Simulation summary

Within PBEsol, rhombohedral Al4P2AsSb in R3m (remark: doubtful: the gap is so narrow that the bands may be inverted) is found to have a conduction-band effective mass of 0.33 m₀. Within r2SCAN, trigonal TiMo4Cr3N8 in P3m1 (under biaxial strain of -1.5% in the (0001) plane) is found to have a unit cell dimension a of 2.765 Å, a c of 21.95 Å, a calculated density of 7.997 g/cm^3, a mean distance to the closest neighbouring atom of 2.081 Å, a shortest Ti nearest-neighbour distance of 2.123 Å and a longest Ti–neighbour distance in the first coordination sphere of 2.130 Å. Cs2Pt3S2Se2 in Fmm2 (-1.5% uniaxial strain along [100]) was studied in PBEsol, where its minimum optical phonon frequency ω_min at the Γ point (imaginary modes negative) equals 43.89 cm-1. orthorhombic Mg2NiGaO5 in Ima2 was studied in r2SCAN, where its maximum local spin moment equals 0.970 Bohr magnetons. triclinic Ti3WO8 in P1 was studied in PBE, where its magnetization M equals 0.15 μB/atom. Sc2InGaO6 in P-6m2 was studied in PBE, where its directional harmonic mean hole mass ⟨1/mh*⟩⁻¹ equals 1.276 m₀. Within PET-OMat-S (machine-learned potential), RuRhNi in I4mm is found to have a minimum optical phonon frequency ω_min at the Γ point (imaginary modes negative) of 164.7 cm-1. Within LDA, rhombohedral Ta4SnSe10 in R3m (under biaxial strain of +2.4% in the (0001) plane) (remark: doubtful) is found to have an average DOS within approximately ±0.4 eV of the Fermi level of 0.645 states/eV per atom. Within PBEsol, rhombohedral ordered K0.5Na0.5I in R-3m (under biaxial strain of -3% in the (0001) plane) is found to have a unit cell dimension a of 4.572 Å, a c of 24.10 Å, a calculated density of 3.607 g/cm^3, a mean distance to the closest neighbouring atom of 3.262 Å, a shortest Na nearest-neighbour distance of 3.203 Å and a longest Na–neighbour distance in the first coordination sphere of 3.203 Å. Within MACE-MPA-0 (machine-learned potential), tetragonal BaCaHf2O6 in P4mm (ordering with P4mm symmetry, 33% of pairs unlike) is found to have an enthalpy of formation of -3.47 eV/atom. Within LDA, rhombohedral CdHgSeTe in R3m (at 1 gigapascals) is found to have a minimum optical phonon frequency ω_min at the Γ point (imaginary modes negative) of 21.87 cm-1. tetragonal ordered Sn0.2Si0.8C in I-4 was studied in PET-MAD-S 1.6 (machine-learned potential), where its enthalpy of formation equals -0.08 eV/atom. orthorhombic Hf2CoNi3Si4 in C222 was studied in PBE, where its cell volume per atom equals 13.6 A^3/atom. Within PBEsol, BaCaMg4As4 in P2/m is found to have an enthalpy of formation of -0.93 eV/atom. Within TPSS, rhombohedral ordered NiGe0.25Si0.75 in R3 (+2.4% biaxial strain in (0001), no Poisson relaxation) is found to have an average DOS within approximately ±0.2 eV of the Fermi level of 0.371 states/eV per atom. LaTaO4 in P-4m2 was studied in GW (G0W0 from PBE), where its computed energy gap equals 3.23 eV. Within PBEsol, Cs4RhCuC4 in P-3m1 is found to have a directional harmonic mean hole mass ⟨1/mh*⟩⁻¹ of 0.758 m₀. CuPb4P3 in P-6m2 (at 1 GPa) was studied in PBE, where its average DOS within approximately ±0.2 eV of the Fermi level equals 0.543 states/eV per atom. BaSrTi2O6 in I4mm (+1.5% shear strain between [001] and [100]) was studied in PBE (remark: doubtful: the reference from which the result counts may be unsound), where its strain energy equals -0.141 meV/atom. Cu3Mg2CdAs4 in P-42m was studied in PET-OMat-S (machine-learned potential) (remark: without LO-TO splitting), where its maximum zone-center phonon frequency (no LO-TO splitting) equals 256 cm-1. TaRu in R-3m was studied in r2SCAN, where its average DOS within approximately ±0.2 eV of the Fermi level equals 0.972 states/eV per atom and its average Fermi velocity equals 5.022 10⁵ m/s. monoclinic ZrMoO4 in P21 (uniaxially strained by +1.5% along [001]) was studied in PET-OMAD-S (machine-learned potential), where its cell volume per atom equals 10.9 A^3/atom. LiCu7O4 in C2/m was studied in PBEsol (remark: without LO-TO splitting), where its maximum zone-center phonon frequency (no LO-TO splitting) equals 763 cm-1. Within PET-MAD-S 1.6+D3(BJ) (machine-learned potential), rhombohedral ordered In0.25Al0.75P in R3m (under biaxial strain of +0.75% in the (10-10) plane) is found to have a cell volume per atom of 21.7 A^3/atom. Within PBE, Mn3NiN in P4/mmm (+1% uniaxial strain along [110], other dimensions held) is found to have an average DOS within approximately ±0.2 eV of the Fermi level of 0.864 states/eV per atom, a degree of spin polarisation around EF of 55.56 % and a maximum local spin moment of 3.421 Bohr magnetons. orthorhombic Co2Pd in Immm was studied in r2SCAN, where its computed energy gap equals 0.00 eV. hexagonal MoN in P63/mmc (under biaxial strain of -1.6% in the (0001) plane) was studied in PET-OMAD-S (machine-learned potential), where its strain energy equals 9.648 meV/atom and its mean in-plane stress (negative in compression) equals -10.17 GPa. Within PBE, AlBNP in P3m1 (+2% biaxial strain in the (0001) plane, other dimensions held) is found to have a strain energy of 11.92 meV/atom and a mean in-plane stress (negative in compression) of 7.999 GPa. orthorhombic Zr2VCo3Si3 in Amm2 was studied in PBE, where its cell volume per atom equals 13.8 A^3/atom. Within SevenNet-0 (machine-learned potential), trigonal PbSi3Ge4 in P3m1 (remark: doubtful: it relaxed to a cell whose proportions differ from the given one's by over 8%) is found to have an enthalpy of formation of 0.11 eV/atom. Within r2SCAN, monoclinic SrCr2F10 in C2 is found to have a maximum local spin moment of 1.960 Bohr magnetons. monoclinic Hf2SiN4 in Cc was studied in PBE, where its enthalpy of formation equals -1.43 eV/atom.